1. p(2×2) asymmetric-dimer reconstruction of clean Ge(100), surface Ge atom (bonded to 3 Ge, and to F of the adsorbate; 0.5 Å below the adsorbate-free surface's top heavy atom; one of 2 alike) beside the adsorbed product of the step WF5* → WF4* + F* (earlier: WF6 dissociates at its bond to F), surface coverage 0.78 nm⁻²: r2SCAN on r2SCAN+rVV10 geometries (remark: the product may have lower forms) atoms-in-molecules (AIM) charge on Ge in the ground state 0.65 e, range (max − min) of Ge 3d5/2 shifts over like atoms in the initial-state approximation 0.18 eV